ordered Si₀.₅Sn₀.₅ [Fmmm], (001) surface, 16.4 Å thick hydrogen-passivated film
functional: r2SCAN+SOC
remark: doubtful: it includes the strain energy of another functional's geometry
surface energy relative to the bulk and H2 molecules: 0.819 J/m²